Computed values

Crystal	Space group	experiment	Functional	Result
YGe2VTe6	Fdd2, no. 43	-	r2SCAN	D_calc 5.30 g/cm3; energy above the convex hull of competing phases 105 meV/atom; E_coh 3.53 eV/atom; DOS at EF 0.21 per eV per atom
Ca2MgGeO	Imma, no. 74	-	r2SCAN	D_calc 3.39 g/cm3; energy above the convex hull of competing phases 145 meV/atom; E_coh 4.06 eV/atom; DOS at EF 0.06 per eV per atom
Zr4Si5Se	Cmcm, no. 63	-	r2SCAN	D_calc 5.49 g/cm3; energy above the convex hull of competing phases 12 meV/atom; E_coh 5.80 eV/atom; DOS at EF 0.28 per eV per atom
Ni15InAlSi7O32	Cm	-	r²SCAN+U	D_calc 5.38 g/cm3; energy above the convex hull of competing phases 20 meV/atom
Co7Ni2	P-31m, no. 162	-	r2SCAN	D_calc 9.17 g/cm3; energy above the convex hull of competing phases 31 meV/atom; E_coh 4.67 eV/atom; DOS at EF 0.88 per eV per atom
Ta3Au	R-3m	-	r2SCAN	D_calc 17.40 g/cm3; energy above the convex hull of competing phases 150 meV/atom; E_coh 6.79 eV/atom; DOS at EF 0.74 per eV per atom
Cs2Y2Ti3O10	P21/c, no. 14	-	r²SCAN+U+rVV10	D_calc 5.24 g/cm3; energy above the convex hull of competing phases 11 meV/atom
TaWSe4	P-3m1	W0.50Ta0.50Se2 (alloy, CdCl2 type, R-3m): density = 8.999 g/cm³ (powder, X-ray density)	r²SCAN+D4	D_calc 8.74 g/cm3; energy above the convex hull of competing phases 38 meV/atom; DOS at EF 0.28 per eV per atom
Cd2Si3Se8	P-4, no. 81	-	r2SCAN	D_calc 4.44 g/cm3; energy above the convex hull of competing phases 27 meV/atom; E_coh 3.37 eV/atom
Sc4Ir5Ga	P4/mmm, no. 123	-	r2SCAN	D_calc 12.57 g/cm3; E_coh 6.45 eV/atom; DOS at EF 0.203 per eV per atom
SrB2O4	P21/c, no. 14	-	r²SCAN+rVV10	D_calc 4.13 g/cm3; energy above the convex hull of competing phases -11 meV/atom; E_coh 6.68 eV/atom
GdHg16Be3PSe19	P1, no. 1	-	HSEsol	D_calc 7.81 g/cm3; energy above the convex hull of competing phases 59 meV/atom
Zn9Se8Cl2	P42/nmc, no. 137	-	r²SCAN+rVV10	D_calc 5.00 g/cm3; energy above the convex hull of competing phases 7 meV/atom; E_coh 2.99 eV/atom
alpha-Y2Si2O7	P-1, no. 2	density = 4.18 g/cm³ (α, theoretical (X-ray) density)	PBEsol	D_calc 4.32 g/cm3; energy above the convex hull of competing phases 31 meV/atom
SrZnAsH	P4/nmm, no. 129	-	r2SCAN	D_calc 5.03 g/cm3; energy above the convex hull of competing phases 64 meV/atom; E_coh 2.90 eV/atom
Ni3Al2	P-1, no. 2	-	r2SCAN	D_calc 6.67 g/cm3; energy above the convex hull of competing phases 48 meV/atom; E_coh 4.76 eV/atom; DOS at EF 0.54 per eV per atom